Within r²SCAN, S_i in MnGeN2 (Pna2_1) is found to have a single-atom sulfur binding energy in the host of -3.37 eV, a relaxation volume of one S interstitial of 19.1 Å3 and a change in total magnetic moment of the cell on adding one S atom of 0.00 μ_B.
Interstitial S in HfZrN2 (R-3m) was studied in r²SCAN (remark: with one N atom pushed out of its site, with the framework broken), where its single-atom sulfur binding energy in the host equals -5.22 eV.
Within r²SCAN, S_i in Hf2AuN (P6_3/mmc) (remark: with the framework broken) is found to have a single-atom sulfur binding energy in the host of -0.41 eV.
Interstitial S in alpha-Ta5Si3 (I4/mcm) was studied in r²SCAN, where its single-atom sulfur binding energy in the host equals -3.28 eV, its relaxation volume of one S interstitial equals 19.9 Å3 and its change in total magnetic moment of the cell on adding one S atom equals 0.00 μ_B.
Within r²SCAN, S_i in FeCo2B (Pnma) (remark: with one B atom pushed out of its site, with the framework broken) is found to have a single-atom sulfur binding energy in the host of -2.29 eV.
S_i in ScZr3N4 (Pm-3m) was studied in r²SCAN (remark: with one N atom pushed out of its site, with the framework broken), where its single-atom sulfur binding energy in the host equals -5.14 eV.
S_i in ScPd15Cu4 (P4/mmm) was studied in r²SCAN, where its single-atom sulfur binding energy in the host equals -0.49 eV, its relaxation volume of one S interstitial equals 19.8 Å3 and its change in total magnetic moment of the cell on adding one S atom equals 0.00 μ_B.
S_i in Ti6N (P-31m) was studied in r²SCAN, where its single-atom sulfur binding energy in the host equals 2.33 eV, its relaxation volume of one S interstitial equals 16.5 Å3 and its change in total magnetic moment of the cell on adding one S atom equals 0.00 μ_B.
S_i in Ni5Ge3 (C2/c) was studied in r²SCAN (remark: with the framework broken), where its single-atom sulfur binding energy in the host equals -1.88 eV.
Within r²SCAN, interstitial S in Ti4TaN4 (I4/m) (remark: with one N atom pushed out of its site, with the framework broken) is found to have a single-atom sulfur binding energy in the host of -0.44 eV.
S_i in Sc3Zr5N8 (R-3m) was studied in r²SCAN (remark: with one N atom pushed out of its site, with the framework broken), where its single-atom sulfur binding energy in the host equals -5.00 eV.
Within r²SCAN, S_i in HfTaC2 (R-3m) (remark: with one C atom pushed out of its site, with the framework broken) is found to have a single-atom sulfur binding energy in the host of -5.40 eV.
Interstitial S in MgCdZn2Se4 (I-42m) was studied in r2SCAN+rVV10, where its single-atom sulfur binding energy in the host equals -1.07 eV, its relaxation volume of one S interstitial equals 18.8 Å3 and its change in total magnetic moment of the cell on adding one S atom equals 0.00 μ_B.
Within r²SCAN, S_i in Hf5Si4 (P4_12_12) is found to have a single-atom sulfur binding energy in the host of -0.38 eV, a relaxation volume of one S interstitial of 17.7 Å3 and a change in total magnetic moment of the cell on adding one S atom of 0.00 μ_B.
S_i in Ba2Ru7O18 (P-1) was studied in r²SCAN (remark: with the framework broken), where its single-atom sulfur binding energy in the host equals -0.76 eV.
Within r²SCAN, S_i in BaMg6Ge2 (P4/mmm) is found to have a single-atom sulfur binding energy in the host of 1.80 eV, a relaxation volume of one S interstitial of 23.5 Å3 and a change in total magnetic moment of the cell on adding one S atom of 0.00 μ_B.
S_i in HfTi3N4 (Pm-3m) was studied in r²SCAN, where its single-atom sulfur binding energy in the host equals -5.81 eV, its relaxation volume of one S interstitial equals 21.3 Å3 and its change in total magnetic moment of the cell on adding one S atom equals 0.00 μ_B.
Within r²SCAN, S_i in Ti4Ni2P3 (Amm2) is found to have a single-atom sulfur binding energy in the host of -1.40 eV, a relaxation volume of one S interstitial of 18.5 Å3 and a change in total magnetic moment of the cell on adding one S atom of 0.00 μ_B.
S_i in Y4Si3 (I-43d) was studied in r²SCAN (remark: with one Si atom pushed out of its site, with the framework broken), where its single-atom sulfur binding energy in the host equals 0.68 eV.
Within r²SCAN, interstitial S in HfTa2N (P4/nmm) (remark: with one N atom pushed out of its site, sensitive to the k-mesh, with the framework broken) is found to have a single-atom sulfur binding energy in the host of 0.99 eV.
S_i in Mg2Cd2TeSe3 (C2) was studied in r2SCAN+rVV10, where its single-atom sulfur binding energy in the host equals -0.80 eV, its relaxation volume of one S interstitial equals 16.4 Å3 and its change in total magnetic moment of the cell on adding one S atom equals 0.00 μ_B.
S_i in Ta6Al7 (R-3m) was studied in r²SCAN, where its single-atom sulfur binding energy in the host equals -1.66 eV, its relaxation volume of one S interstitial equals 20.8 Å3 and its change in total magnetic moment of the cell on adding one S atom equals 0.00 μ_B.
S_i in Zr2Ti2GaC3 (P6_3/mmc) was studied in r²SCAN (remark: with one Ga atom pushed out of its site, with the framework broken), where its single-atom sulfur binding energy in the host equals 1.24 eV.
Within r²SCAN, S_i in Zr4SiC3 (P6_3/mmc) (remark: with one Si atom pushed out of its site, with the framework broken) is found to have a single-atom sulfur binding energy in the host of 2.04 eV.
S_i in GaSi3C3N (Pm) was studied in r²SCAN (remark: with the framework broken), where its single-atom sulfur binding energy in the host equals -6.64 eV.
Within r²SCAN, interstitial S in Mo8Ga41 (R-3) (remark: with the framework broken) is found to have a single-atom sulfur binding energy in the host of 0.74 eV.
Interstitial S in Ag2BeSnTe4 (I-42m) was studied in r2SCAN+rVV10, where its single-atom sulfur binding energy in the host equals -0.46 eV, its relaxation volume of one S interstitial equals 22.3 Å3 and its change in total magnetic moment of the cell on adding one S atom equals 0.00 μ_B.
S_i in Pd6Ag3Te (P2_1/m) was studied in r²SCAN, where its single-atom sulfur binding energy in the host equals -0.61 eV, its relaxation volume of one S interstitial equals 23.4 Å3 and its change in total magnetic moment of the cell on adding one S atom equals 0.00 μ_B.
Within r²SCAN, interstitial S in Ni31Si12 (P321) (remark: with the framework broken) is found to have a single-atom sulfur binding energy in the host of -0.94 eV.
Interstitial S in Nb2V2C3 (C2/m) was studied in r²SCAN, where its single-atom sulfur binding energy in the host equals -1.22 eV, its relaxation volume of one S interstitial equals 14.5 Å3 and its change in total magnetic moment of the cell on adding one S atom equals 0.00 μ_B.
S_i in TaGe (P2_13) was studied in r²SCAN, where its single-atom sulfur binding energy in the host equals -2.75 eV, its relaxation volume of one S interstitial equals 16.9 Å3 and its change in total magnetic moment of the cell on adding one S atom equals 0.00 μ_B.
S_i in Hf2MoC3 (P-3m1) was studied in r²SCAN (remark: with one C atom pushed out of its site, with the framework broken), where its single-atom sulfur binding energy in the host equals -2.06 eV.